First-principles data

## carbon (space group R3̄m), relaxed from R3̄m polymorph 2
DFT (LDA) results
remark: doubtful: it includes the strain energy of another functional's geometry
energy relative to the diamond structure: 13.95 meV/atom